Q: What does r2SCAN-L give for Ca3SnPb2Te6 [C2/m]?
A: The directional harmonic mean hole mass ⟨1/mh*⟩⁻¹ is 0.138 m_0 and the mixing energy relative to CaSnTe2 and CaPbTe2 in the P4/mmm structure is 0.569 meV/atom.

Q: What does mTASK give for TaMnCoAl [F-43m]?
A: The directional harmonic mean hole mass ⟨1/mh*⟩⁻¹ is 0.669 m_0.

Q: What does GGA-PBEsol give for Zn2Cd2SeS3 [P1]?
A: The directional harmonic mean hole mass ⟨1/mh*⟩⁻¹ is 0.335 m_0, the Hill shear modulus is 22.60 GPa, the VRH Young's modulus is 60.43 GPa, the ν (Hill average) is 0.337 and the vL (polycrystal) is 4.266 km s⁻¹.

Q: What does HSE06 hybrid DFT give for ordered In0.8Ga0.2N [R-3m] (remark: doubtful)?
A: The directional harmonic mean hole mass ⟨1/mh*⟩⁻¹ is 0.571 m_0.